DFT results

Q: What does DFT (r2SCAN) give for FrLuS2 (space group P63/mmc)?
A: The wavenumber of the lowest-lying optical phonon at the Brillouin zone centre (negative if imaginary) is 34.34 1/cm, the relative permittivity ε_r (electronic contribution, averaged over directions) is 4.865, the long-wavelength refractive index n_∞ averaged over polarisation directions is 2.206 and the signed birefringence (n_ε − n_ω) is -0.081.